Calculations on a Cl atom (in C2H6ClSi; bonded to Si) of reacted SiMe3Cl (split into C2H6ClSi (on C) and CH3 (on C)) on clean diamond C(100)(2×1), symmetric-dimer reconstruction (coverage 0.99 per nm²) with r²SCAN+rVV10 (remark: other products may be lower) yield a Cl–Si bond length of 2.09 Å and a height h above the top non-H atom of the adsorbate-free slab of 2.2 Å.